KSiAsTe in P2$_1$/c was studied in HSE, where its calculated electronic band gap equals 2.29 eV.

Co$_2$ZrGe (cobalt zirconium germanide) in P6$_3$/mmc was studied in r²SCAN, where its ρ equals 8.07 g/cm3, its E$_{compound}$ − E$_{competing}$ phases equals 130 meV/atom, its atomisation energy per atom equals 5.14 eV atom⁻¹ and its DOS(E$_F$) equals 0.40 per eV per atom.

YZr3N4 in P63/mmc was studied in r²SCAN, where its magnetic moment per atom equals 0.00 μ_B/atom.

Within r²SCAN, the (1 0 0) face of Li$_{14}$Zn$_{12}$N$_{13}$ (lithium zinc nitride) in P1 is found to have a surface energy γ of 1.21 J/m2.

RaTe in P63/mmc was studied in r2SCAN+rVV10, where its elastic shear modulus equals 15 GPa and its elastic modulus equals 39 GPa.

Within r²SCAN, AlB2-type HfB$_2$ in P6/mmm is found to have a magnetic moment per atom of 0.00 μ_B/atom.

Rb$_4$NaCuO$_3$ (rubidium sodium copper oxide) in C2/m was studied in r2SCAN+rVV10, where its formation energy equals -1.14 eV atom⁻¹.

Within r2SCAN+U, KCu$_3$Ni$_3$Sc(P$_2$O$_7$)$_4$ in P2 is found to have an elastic shear modulus of 56 GPa and an elastic modulus of 145 GPa.

rutile MgF$_2$ was studied in r2SCAN+rVV10, where its elastic shear modulus equals 55 GPa and its elastic modulus equals 141 GPa. When MgF2 (P42/mnm) is measured, the shear modulus is 53.9 GPa and the Young's modulus is 110 GPa.

Within HSE, AcInO3 in Pnma is found to have a calculated smallest direct gap of 3.96 eV and a ρ of 8.84 g/cm3.

the (21-31) TiNb$_{15}$Co$_{16}$Ge$_{12}$Si$_4$ surface in R3m (NM calculation) was studied in r²SCAN, where its surface energy γ equals 2.68 J/m2.

The (20-1) surface of Ba3AgPb3 in C2/m was studied in r²SCAN, where its electron work function equals 2.36 eV.